Computed values

PbSn3Rh2 (space group No. 42) by r2SCAN+SOC -> V/N 20.3 Å3/atom
MgHg5S3Se3 (space group P3m1) by r²SCAN -> V/N 27.2 Å3/atom